Calculated properties

amorphous SiO2 on monolayer MoS2, S atom (bonded to 3 Mo at 2.36 to 2.37 Å; 0.7 Å from the defect's centre; 1.7 Å into the monolayer MoS2 from the interface) at an S vacancy (charge -1; spin moment 1 μB; 1.5 Å into the monolayer MoS2 from the interface) in a stack | PBEsol ΔSCF on HSE06+D3(BJ) geometries (remark: atoms' shifts narrowly missed their lab check; one small model of the interface; includes a wider rearrangement of the stack; atoms move off their sites) | initial-state component of the S 2p CLS vs. the same atom in the defect-free cell -0.48 eV | core-hole screening contribution to the S 2p shift with respect to the same atom in the absence of the defect 0.11 eV
an N dangling bond (backed by three Ga) with added H near the interface of HfO2 on GaN(0001), 1.2 Å into the GaN from interface 2, the N face, (000-1), of GaN against HfO2 | HISS (remark: one site in one model; shallow levels aren't counted; a lower structure may be missing) | charge state stable throughout the band gap of GaN 0.00 e
triethylgallium on clean palladium (111), coverage 0.95 per nm², reacted: split into GaC2H5 (on Pd) and 2 × C2H5 (on Pd), 2 Ga-C bonds opened | r²SCAN+rVV10 (remark: this method missed its lab check; other products may be lower) | reactive adsorption energy relative to the gas-phase molecule (negative = exothermic) -3.62 eV
amorphous In-Ga-Zn oxide (In:Ga:Zn = 1:3:2), O atom (bonded to 1 In, 1 Ga and 2 Zn at 1.83 to 2.22 Å), defect-free, quenched sample 6 | LAK on r²SCAN geometries (remark: such values missed their lab check; a learned potential made the glass) | ¹⁷O quadrupole coupling constant (C_Q) -3.98 MHz
m-hafnium dioxide, Nb–N complex (Nb_Hf–N_i), charge +2 | r2SCAN (remark: such values missed their lab check, which had only other elements) | ΔE_B(Hf 4f) w.r.t. perfect bulk (initial-state approx., 1 atom, 3.1 Å from defect center) 0.60 eV | ΔE_B(Hf 4f) w.r.t. perfect bulk (initial-state approx., 1 atom, 3.3 Å from defect center) 0.62 eV | ΔE_B(Hf 4f) w.r.t. perfect bulk (initial-state approx., 1 atom, 3.5 Å from defect center) 0.60 eV | ΔE_B(Hf 4f) w.r.t. perfect bulk (initial-state approx., 1 atom, 3.6 Å from defect center) 0.40 eV
amorphous oxide of In and Ga in the atomic ratio 1:2, O atom (bonded to 2 In and 2 Ga; 3.04 Å from the defect) at an O vacancy holding two H (charge +2; as one H on metal and a hydroxyl; the missing O was bonded to 3 Ga; nearest metals Ga at 1.8 Å, Ga at 2.3 Å, Ga at 2.7 Å, Ga at 3.0 Å and Ga at 3.0 Å) | LAK on r²SCAN geometries (remark: such values missed their lab check; a learned potential made the glass) | ¹⁷O quadrupole coupling constant (C_Q) 3.69 MHz
P substituting for Co at the coincidence interface of B20 CoSi(001) with N-terminated TiN(111), substituting on the most open Co site, one solute atom per 1.15 nm², matched at 6:15 surface cells, rotated by 0°, TiN strained by 1.5% and -2.4% | r2SCAN (remark: not checked against measurements; an idealized interface, with no sites tried inside the TiN; r2SCAN probably overstates its magnetism; may not be fully relaxed; the host has moments that may be an artifact; the interface was relaxed in a higher electronic state) | impurity segregation energy with respect to a substitutional lattice site in bulk CoSi (negative if bound) -3.48 eV
hydroxylated α-Al2O3(0001) with 15.3 bridging OH per nm², reaction O-SiH2(NHtBu)* + H2O → O-SiH2(OH)* + tBuNH2 (co-reactant's ligand exchange; following O-H* + SiH2(NHtBu)2 → O-SiH2(NHtBu)* + tBuNH2; the grafted Si is bonded to one O of the surface), 1.37 nm² cell | r²SCAN+rVV10 | highest occupied orbital energy E_HOMO of the unreacted slab (vacuum level at zero) -5.55 eV | slab LUMO energy relative to vacuum before the reaction step -0.64 eV | energy of the slab's highest occupied state with respect to vacuum after reaction and desorption of any gaseous byproduct -6.16 eV | vacuum-aligned lowest empty level of the slab after reaction and purge of any gaseous product -0.93 eV
amorphous oxide of In and Ga in the atomic ratio 1:5, O atom (bonded to 1 In and 2 Ga; 2.80 Å from the defect) at interstitial H (charge -1; as H on metal; nearest metals Ga at 1.6 Å, In at 2.3 Å, Ga at 3.0 Å, In at 3.1 Å and Ga at 3.2 Å) | r2SCAN (remark: such values missed their lab check; a learned potential made the glass; usually not the lowest form at this charge) | ¹⁷O quadrupole coupling constant (C_Q) 5.92 MHz | quadrupolar asymmetry parameter η_Q 0.34
reaction Rh(C2H4)2(acac)* → Rh(C2H4)(acac)* + C2H4* on Rh(111) precovered with 10.2 Si per nm², 1.57 nm² cell, acac: acetylacetonate | optB88-vdW//rev-vdW-DF2 (remark: the same calculation in rev-vdW-DF2 missed its lab check on clean surfaces' barriers; no saddle was found on the path; the clean surface's value is doubtful; further bonds break past the saddle; it binds differently on the clean surface) | adsorbate-induced change in the proposed pathway's maximum energy with respect to the clean surface (gas reference) -1.18 eV
MFM capacitor of tetragonal (P4mm) PbTiO3 (001) with its Ru-terminated RuAl(001) top and bottom electrodes shorted, 16 cation planes thick, ending in TiO2 below and PbO above, CsCl-type RuAl strained to fit the film, abrupt single-domain model | TASK on r²SCAN+rVV10 geometries (remark: not checked against measurements; the electrode is strained by up to 8.0%; carriers spilled into the film in r2SCAN+rVV10, so barriers and fields reflect a pinned band edge, not the interface; such voltages were far off in lab checks, mostly with the wrong sign) | built-in potential V_bi (n-type Schottky barrier at the top electrode minus that at the bottom, at D = 0) 0.15 V
Hf site occupied by Y in a stack of amorphous HfO2 between two TiN(001) contacts with an extra 5.2 O per nm², 2.8 Å from the electrode's outer plane at interface 1, at a site bonded to 1 N + 7 O, 8.6×10¹³ per cm² | LAK (remark: one site in one model; only its sign was checked against measurements) | ΔSBH for electrons (positive = increase in effective work function) 0.12 eV